Calculated properties

Q: What does ωB97M-V//r²SCAN+rVV10 give for the etch reaction GaF3(s) + CH3SH(g) → GaF2(SCH3)(g) + HF(g) of bulk GaF3 (space group R-3c) (remark: only r2SCAN+rVV10 has a lab check's verdict)?
A: The ΔE$_{overall}$ per atom removed is 2.47 eV.

Task: estimate the r²SCAN ΔSCF on r²SCAN+rVV10 geometries result for a C atom (in C2H6In; bonded to 3 H and In; C-In 2.13 Å) of reacted InMe3 (split into C2H6In (on F and O) and CH3 (on Zn)) on fluorinated wurtzite ZnO(10-10), with 11.9 F per nm² (coverage 0.75 per nm²) (remark: not checked against measurements; the surface is metastable, as it has a lower form; other products may be lower).
Answer: C 1s core-level shift (CLS) referenced to C with 3 H and one In as bonded neighbors in the free TMIn molecule 0.56 eV, ΔE$_{IS}$(C 1s) relative to C bonded to 3 H and In in gaseous InMe3 1.61 eV and final-state (screening) part of the C 1s shift relative to C bonded to 3 H and In in gaseous InMe3 -1.05 eV